We ran RPBE//r2SCAN+rVV10 on the etch step (*Ge)2SiCl2 + Cl(g) → (*Ge)SiCl3 + *Ge• (Cl• breaking the Si-Ge back bond, from the Si side; once the site has reacted with 1 Cl2; Ge in place of two of the site's Si neighbours) on (2×1)-reconstructed Si(100) carrying one Cl on every dimer atom (1.18 nm² cell) (remark: not checked against measurements; includes the strain of a crowded layer; the path was followed in a higher electronic state; without the halogen atom's spin-orbit coupling) and found that its reaction energy from the separated reactants to the product is -2.06 eV.
When a Zn atom (bonded to 4 O; to 5 O without the defect; 2.29 Å from the defect) at an O vacancy holding one H (charge -1; as H on metal; the missing O was bonded to 1 In, 1 Ga and 2 Zn; nearest metals In at 1.8 Å, Zn at 2.0 Å, Zn at 2.3 Å, Ga at 2.7 Å and Ga at 3.5 Å) in amorphous In-Ga-Zn oxide (In:Ga:Zn = 2:1:1) is calculated with r2SCAN meta-GGA (remark: not checked against measurements; a learned potential made the glass; it may ionize in a larger cell; metals trap two of the electrons, and in HSE06 such forms are almost never as stable as charge +1; without the cell's charged background, about 0.2 eV higher per unit of positive charge; with the core hole its sign may differ), the Zn 1s BE shift (initial state only) vs. mean Zn BE of the defect-free film is 0.26 eV and the Zn 1s binding energy shift in the initial-state approximation, relative to the same atom without the defect is 0.55 eV.